Hf3Zr4TiN8 [R-3m] / DFT-r2SCAN / unit-cell parameter a: 6.395 Å / c-axis lattice parameter: 15.72 Å
ZrPdAs [P31m], Al substitutional on As (next to 3 Pd and 6 Zr), substituted fraction x = 1/9 / DFT-r2SCAN / unit-cell parameter a: 6.745 Å / c-axis lattice parameter: 3.951 Å / mean distance between the dopant and its 9 nearest neighbours: 2.725 Å / relative change in volume per atom: 0.114 %
Zr3Ti2Sb3 [P6_3/mcm], W substitutional on Ti, substituted fraction x = 1/8 / DFT-r2SCAN / unit-cell parameter a: 8.279 Å / c-axis lattice parameter: 5.578 Å / mean distance between the dopant and its 8 nearest neighbours: 2.870 Å / relative change in volume per atom: -0.332 %
W5MoN6 [P3m1], Nb substituting for W (site 5 of 5), 1 in 20 / DFT-r2SCAN / unit-cell parameter a: 2.918 Å / c-axis lattice parameter: 19.11 Å / mean distance between the dopant and its 4 nearest neighbours: 2.096 Å / relative change in volume per atom: 0.485 %
Ni2HfGe2 [I4/mmm], Cu substitutional on Ni, 25% Cu-doped / DFT-r2SCAN / unit-cell parameter a: 3.793 Å / c-axis lattice parameter: 10.14 Å / mean distance between the dopant and its 4 nearest neighbours: 2.349 Å / relative change in volume per atom: 0.977 %
Fe8Pt [I4/mmm] / DFT-r2SCAN / unit-cell parameter a: 8.726 Å / c-axis lattice parameter: 2.897 Å
Hf3Zn3N [Fd-3m], Y substitutional on Hf, substituted fraction x = 1/12 / DFT-r2SCAN / unit-cell parameter a: 12.01 Å / mean distance between the dopant and its 2 nearest neighbours: 2.357 Å / relative change in volume per atom: 1.594 %
Sr2CN2F2 [P-3m1], Cl substitutional on F, substituted fraction x = 1/8 / DFT-r2SCAN / unit-cell parameter a: 4.087 Å / c-axis lattice parameter: 8.495 Å / mean distance between the dopant and its 10 nearest neighbours: 2.969 Å / relative change in volume per atom: 4.434 %
La2RuNi3As4 [C222], Ga substitutional on As (site 2 of 3), substituted fraction x = 1/12 / DFT-r2SCAN / unit-cell parameter a: 5.948 Å / cell parameter along the b axis: 5.959 Å / c-axis lattice parameter: 9.753 Å / mean distance between the dopant and its 4 nearest neighbours: 2.422 Å / relative change in volume per atom: -0.316 %
NiAs-type ScTe [P63/mmc], Hf substituting for Sc, 1 in 24 / DFT-r2SCAN / unit-cell parameter a: 4.143 Å / c-axis lattice parameter: 6.890 Å / mean distance between the dopant and its 6 nearest neighbours: 2.938 Å / relative change in volume per atom: -0.370 %
Ni2SnSb [P-6m2] / DFT-r2SCAN / unit-cell parameter a: 3.939 Å / c-axis lattice parameter: 5.058 Å / theoretical density: 8.743 g/cc / nearest-neighbor distance averaged over all atoms: 2.551 Å / closest atom–atom distance: 2.501 Å
β-Si3N4 / DFT-r2SCAN / unit-cell parameter a: 7.606 Å / c-axis lattice parameter: 2.906 Å [experiment: a = 7.606 Å (β)]
La3YO6 [P-6m2] / DFT-r2SCAN / unit-cell parameter a: 6.253 Å / c-axis lattice parameter: 6.443 Å
Sc3RuCoGa4 [P3], Al substitutional on Ga (4-fold site), substituted fraction x = 1/12 / DFT-r2SCAN / unit-cell parameter a: 7.242 Å / c-axis lattice parameter: 3.237 Å / mean distance between the dopant and its 4 nearest neighbours: 2.601 Å / relative change in volume per atom: 0.192 %
TiRh5As [P4/mmm], Pd substitutional on Rh (11-fold site), substituted fraction x = 1/20 / DFT-r2SCAN / unit-cell parameter a: 3.898 Å / c-axis lattice parameter: 6.761 Å / mean distance between the dopant and its 11 nearest neighbours: 2.727 Å / relative change in volume per atom: 0.297 %
Pb7S4Se3 [P1] / DFT-PBEsol / unit-cell parameter a: 4.238 Å / cell parameter along the b axis: 4.238 Å / c-axis lattice parameter: 21.17 Å